Calculated properties

PdFe5Pt (Cm) by SevenNet-0 (machine-learned potential) → elastic-constant Debye temperature TD 322.6 K
Ag2Pt3Cu3 (R-3m) by EAM (force field) → elastic-constant Debye temperature TD 269.0 K